Calculated properties

(-111) facet of monoclinic HfO<sub>2</sub> bearing 2.3 terminal and 2.3 bridging hydroxyl (OH) groups per square nanometer, reaction C3H9OSi* + H* → C3H10OSi at a full inhibitor layer of (dimethylamino)trimethylsilane (bound by SiMe3(NMe2) + H* → SiC3H9* + C2H7N; 3.1 per nm²), 1.31 nm² cell by transition-state theory on r2SCAN+rVV10 (remark: this method missed its lab check on layers' densities and losses; a lower path may exist) → Arrhenius activation energy of the forward reaction at 250 °C 0.85 eV, log₁₀(A<sub>f</sub>/s⁻¹) at 250 °C 13.4, common logarithm of the forward-reaction rate coefficient in s⁻¹ at 250 °C 5.3, log10 of the reverse rate constant in s⁻¹ at 250 °C 10.8
bare Cu(110), reaction C4H9S* → C4H8 + SH* at a full inhibitor layer of butanethiol (bound by BuSH → C4H9S* + ½ H2; 5.6 per nm²), 1.08 nm² cell by transition-state theory on r2SCAN+rVV10 (remark: this method missed its lab check on layers' densities and losses; other bonds change too; with estimated vibrations) → Arrhenius activation energy of the forward reaction at 250 °C 1.52 eV, log₁₀(A<sub>f</sub>/s⁻¹) at 250 °C 13.5, common logarithm of the forward-reaction rate coefficient in s⁻¹ at 250 °C -1.1
bare Ru(0001), reaction C2H5S* → C2H5* + S* at a full inhibitor layer of diethyl disulfide (bound by Et2S2 → 2 C2H5S*; 2.5 per nm²), 1.57 nm² cell by transition-state theory on rev-vdW-DF2//r2SCAN+rVV10 (remark: r2SCAN+rVV10 missed its lab check on layers' densities and losses; with estimated vibrations) → Arrhenius activation energy of the forward reaction at 250 °C 0.47 eV, common logarithm of the forward-reaction rate coefficient in s⁻¹ at 250 °C 8.6, log10 of the forward rate per site in s⁻¹ at 250 °C, ignoring the reverse reaction 8.6
bare Mo(110) surface, reaction C5H15N2Si* → CH3* + C4H12N2Si* at a full inhibitor layer of tris(dimethylamino)(methyl)silane (bound by SiMe(NMe2)3 → SiC5H15N2* + C2H6N*; 1.3 per nm²), 1.54 nm² cell by transition-state theory on rev-vdW-DF2//r2SCAN+rVV10 (remark: r2SCAN+rVV10 missed its lab check on layers' densities and losses; a higher saddle may lie on the way; with estimated vibrations) → Arrhenius activation energy of the forward reaction at 250 °C 0.75 eV, common logarithm of the forward-reaction rate coefficient in s⁻¹ at 250 °C 5.4, log10 of the forward rate per site in s⁻¹ at 250 °C, ignoring the reverse reaction 5.4